Calculated properties

rev-vdW-DF2 gives Ru(cyclo[C(CH2CH2)CHCHCHCHCH]) adsorbed on Ru(10-15) (remark: this method missed its lab check) a formation energy referenced to solid Ru and gas-phase CH4 and H2 of 5.28 eV.
RPBE//rev-vdW-DF2 predicts that AlBrCl3* on Al-terminated Al3Ta(110) (remark: the same calculation in rev-vdW-DF2 missed its lab check) has a reaction energy to form it from solid aluminum and gaseous HBr, HCl and H2 of -5.36 eV.